Calculated properties

With HSE06, we obtain for Pb2CuAuO4 (P4/mmm) (on the lattice of Ba2CuAuO4) a calculated VBM–CBM gap of 0.0 eV.
With HSE06, we obtain for Sn3MgSSe3 (R3m) a calculated VBM–CBM gap of 0.0 eV.
Calculations on In2SSe2 (R-3m) with DD-RSH-CAM yield a calculated VBM–CBM gap of 1.2 eV.
With r2SCAN, we obtain for RhZrP (F-43m) a calculated VBM–CBM gap of 1.6 eV.
With B1WC, we obtain for Rb2I2BrCl (Cm) (+2.25% shear strain between [001] and [010]) a calculated VBM–CBM gap of 3.0 eV.
With evGW0@r2SCAN, we obtain for K2Mg2PSb (P4mm) a calculated VBM–CBM gap of 2.3 eV.
With RS-DDH, we obtain for ZnSiO3 (Ibam) a calculated VBM–CBM gap of 7.4 eV.
Calculations on Hg6MgSe5Te2 (R3m) (-0.8% biaxial strain in the (0001) plane) with r2SCAN yield a calculated VBM–CBM gap of 0.0 eV.